Calculated properties

We ran LDA on PBEsol geometries on H atoms randomly occupying interstitial sites in Al-Sc compound Al3Sc (Pm-3m) (concentration of 5.8 per 100 lattice sites, initially placed at the site identified by a DFT search) (remark: the interstitials may not be on their most stable site) and found that its density of states at the Fermi level is 0.34 states/(eV atom).
We ran PBEsol + non-self-consistent spin-orbit coupling on rescaled r²SCAN geometries on a free-standing [110] NW (diameter 0.47 nm) of molybdenum silicide (MoSi2) (I4/mmm) (6 atoms/cell, cell formula Mo2Si4) (remark: partly reconstructed from the ideal cut; functionals differ widely on its moments; its moments gain little, and may vanish with more k-points) and found that its density of states at the Fermi level is 0.584 states/(eV atom).
We ran LDA on PBEsol geometries on randomly placed W atoms on Ta sites in Ta2N (P-3m1) (12.1 per 100 lattice sites, or 18% of the Ta sites) (remark: a cell changed shape, which a film might not allow) and found that its density of states at the Fermi level is 0.47 states/(eV atom).
We ran DFT-PBEsol on C randomly substituted for Si in cobalt silicide (CoSi) (P213) (concentration 12% on the silicon sublattice, 6.2 per 100 sites overall) and found that its density of states at the Fermi level is 0.24 states/(eV atom).
When anti-site disordering in tantalum silicide (TaSi2) (P6222) (chemical long-range order 0.90 on a scale from 0 for random to 1 for ordered) is calculated with LDA on PBEsol geometries, the density of states at the Fermi level is 0.36 states/(eV atom) and the energy above the perfect crystal is 0.126 eV/atom.
When Nb randomly substituted for Al in Al-Nb compound Al3Nb (I4/mmm) (DO22 structure, 3.1 defects/100 lattice sites = 4% of Al positions) is calculated with r²SCAN on PBEsol geometries, the density of states at the Fermi level is 0.17 states/(eV atom).
We ran PBEsol on rescaled r²SCAN geometries on a freestanding 1.11 nm (100) film of W (Im-3m) (7-layer slab) (remark: the relaxation wasn't fully converged; functionals differ widely on its moments) and found that its density of states at the Fermi level is 0.954 states/(eV atom).
When Ti randomly substituted for Al in Al-Ti compound Al3Ti (I4/mmm) (DO22 structure, 3.1 defects/100 lattice sites = 4% of Al positions) is calculated with r²SCAN on PBEsol geometries, the density of states at the Fermi level is 0.46 states/(eV atom).
We ran PBEsol on rescaled r²SCAN geometries on a free-standing 2.96 nm thick (100) film of TiN (Fm-3m) (14 atomic layers) and found that its density of states at the Fermi level is 0.399 states/(eV atom).
We ran PBEsol on rescaled r²SCAN geometries on a free-standing [100] NW (diameter 0.76 nm) of titanium silicide (TiSi) (Pnma) (20 atoms/cell, cell formula Ti10Si10) (remark: functionals differ widely on its moments) and found that its density of states at the Fermi level (broadened, with the Fermi level inside its gap) is 0.644 states/(eV atom).
When a random distribution of lutetium vacancies in Al-Lu compound Al2Lu (Fd-3m) (concentration 18% on the lutetium sublattice, 5.9 per 100 sites overall) is calculated with DFT-PBEsol, the density of states at the Fermi level is 0.50 states/(eV atom).
We ran LDA on PBEsol geometries on randomly placed Si atoms on W sites in W5Si3 (I4/mcm) (6.2 per 100 lattice sites, or 10% of the W sites) and found that its density of states at the Fermi level is 0.52 states/(eV atom).
When a freestanding 0.45 nm (112) film of tantalum arsenide (TaAs) (I41md) (asymmetric slab of 4 atomic layers, Ta-terminated top surface) is calculated with DFT-r2SCAN, the density of states at the Fermi level (broadened, with the Fermi level inside its gap) is 0.0166 states/(eV atom).
We ran DFT-PBEsol on amorphous OsSi (melt-quenched) (remark: not fully relaxed; a learned potential made the glass) and found that its density of states at the Fermi level is 0.42 states/(eV atom) and its energy above the Pm-3m crystal is 0.283 eV/atom.
When a free-standing [111] NW (diameter 0.44 nm) of Ir (Fm-3m) (7 atoms/cell) is calculated with DFT-r2SCAN (remark: magnetic here, unlike the bulk, perhaps spuriously; another spin state competes), the density of states at the Fermi level (broadened, with the Fermi level inside its gap) is 0.201 states/(eV atom).
We ran LDA on PBEsol geometries on randomly placed W vacancies in WC (P-6m2) (11.8 per 100 lattice sites, or 24% of the W sites) (remark: some light atoms bonded to each other; not fully relaxed) and found that its density of states at the Fermi level is 0.32 states/(eV atom).
When structurally amorphous W45B30N25 (quenched from the melt) is calculated with DFT-PBEsol (remark: some light atoms bonded to each other; a learned potential made the glass), the density of states at the Fermi level is 0.34 states/(eV atom).
When Cl randomly substituted for N in zirconium nitride (ZrN) (Fm-3m) (concentration 12% on the nitrogen sublattice, 5.8 per 100 sites overall) is calculated with DFT-PBEsol, the density of states at the Fermi level is 0.35 states/(eV atom).
When a freestanding 1.21 nm (110) film of Rh (Fm-3m) (9-layer slab) is calculated with DFT-r2SCAN (remark: magnetic here, unlike the bulk, perhaps spuriously; functionals differ widely on its moments), the density of states at the Fermi level is 1.30 states/(eV atom).
When structurally amorphous Al3Lu (quenched from the melt) is calculated with r²SCAN on PBEsol geometries (remark: a learned potential made the glass), the density of states at the Fermi level is 0.44 states/(eV atom) and the energy above the Pm-3m crystal is 0.194 eV/atom.
We ran RPBE on rescaled r²SCAN geometries on a freestanding 1.13 nm (111) film of Pt-Al compound PtAl (P213) (Pt-terminated upper face with the next Al layer 0.87 Å below the cut, dissimilar lower face, 16 atomic layers) and found that its density of states at the Fermi level is 0.291 states/(eV atom).
We ran DFT-r2SCAN on a free-standing [100] NW (diameter 0.79 nm) of Nb (Im-3m) (9 atoms/cell) (remark: magnetic here, unlike the bulk, perhaps spuriously; functionals differ widely on its moments; another spin state competes) and found that its density of states at the Fermi level is 1.05 states/(eV atom).
When Al randomly substituted for Hf in Hf-Al compound HfAl (Cmcm) (concentration 12% on the hafnium sublattice, 6.2 per 100 sites overall) is calculated with DFT-PBEsol, the density of states at the Fermi level is 0.55 states/(eV atom).
We ran r²SCAN on PBEsol geometries on a random distribution of zirconium vacancies in Al-Zr compound Al3Zr (Pm-3m) (concentration 23% on the zirconium sublattice, 5.8 per 100 sites overall) and found that its density of states at the Fermi level is 0.30 states/(eV atom).